Simulation summary

With ωB97M-V/SMD//B3LYP-D4, we obtain for H3PO4 + Ge(OH)2(SiH3)2 = P(O)(OH)2(OGe(OH)2(SiH3)) + SiH4 (aqueous, forward reaction) (undissociated molecules at 1 mol/L in pure water, no explicit solvent) (remark: checked against only a few measurements) a Gibbs energy of reaction at 25 °C of -51.5 kJ/mol and an electronic energy of reaction of -54.6 kJ/mol.
Calculations on the aqueous reaction HF + SiF2(NH2)(N(SiH3)2) → SiF3(NH2) + SiH3(NHSiH3) (undissociated molecules at 1 mol/L in pure water, no explicit solvent) with ωB97M-V/SMD//B3LYP-D4 (remark: checked against only a few measurements; the continuum hydrates HF too weakly) yield a Gibbs energy of reaction at 25 °C of -66.1 kJ/mol and an electronic energy of reaction of -51.6 kJ/mol.
With ωB97M-V/SMD//B3LYP-D4, we obtain for the aqueous reaction H3PO4 + Ti(OH)3(OTiF(OH)2) → TiF(OH)2(OP(O)(OH)2) + Ti(OH)4 (undissociated molecules at 1 mol/L in pure water, no explicit solvent) (remark: checked against only a few measurements) a Gibbs energy of reaction at 25 °C of 2.7 kJ/mol and an electronic energy of reaction of 14.5 kJ/mol.
Calculations on the formation of PH2Cl and InCl(OH)2(H2O) from Cl2 and In(OH)2(PH2)(H2O) in aqueous solution (undissociated molecules at 1 mol/L in pure water, no explicit solvent) with PBE0-D3(BJ)/SMD//B3LYP-D4 (remark: checked against only a few measurements) yield a Gibbs energy of reaction at 25 °C of -245.5 kJ/mol.
With PBE0-D3(BJ)/SMD//B3LYP-D4, we obtain for the formation of SiH(OH)3 and SiH4 from H2O and SiH(OH)2(SiH3) in aqueous solution (undissociated molecules at 1 mol/L in pure water, no explicit solvent) (remark: checked against only a few measurements) a Gibbs energy of reaction at 25 °C of -112.4 kJ/mol.
Calculations on the aqueous reaction H14F2Si10 (SMILES F[Si]1(F)[SiH]2[SiH2][SiH]3[SiH2][SiH]([SiH2]2)[SiH2][SiH]1[SiH2]3) + H2O → H16F2OSi10 (SMILES O[Si](F)(F)[SiH]1[SiH2][SiH]2[SiH2][SiH2][SiH2][SiH]([SiH2]2)[SiH2]1) (undissociated molecules at 1 mol/L in pure water, no explicit solvent) with LC-ωPBE-D3(BJ)/SMD//B3LYP-D4 (remark: checked against only a few measurements) yield a Gibbs energy of reaction at 25 °C of -68.6 kJ/mol.
Calculations on H3PO4 + GaCl2(AsH2)(H2O) = P(O)(OH)2(OGaCl2(H2O)) + AsH3 (aqueous, forward reaction) (undissociated molecules at 1 mol/L in pure water, no explicit solvent) with r²SCAN-D4/SMD//B3LYP-D4 (remark: checked against only a few measurements) yield a Gibbs energy of reaction at 25 °C of -28.8 kJ/mol.
With ωB97M-V/C-PCM//B3LYP-D4, we obtain for the formation of H2 and SiHCl(SiH3)2 from HCl and SiH2(SiH3)2 in aqueous solution (undissociated molecules at 1 mol/L in pure water, no explicit solvent) (remark: checked against only a few measurements) a Gibbs energy of reaction at 25 °C of -59.0 kJ/mol.